Simulation summary

Within PBEsol against the same mixture relaxed again, Al₁₈Ni₃Co₅ [Cm, no. 8] (compare: mixture) is found to have a formation energy with respect to competing phases (PBEsol) of 2 meV/atom. The (114) surface plane of Pd₉Nb₂Zr [I4/mmm, no. 139] was studied in r²SCAN, where its γ_surf equals 2.03 J/m^2.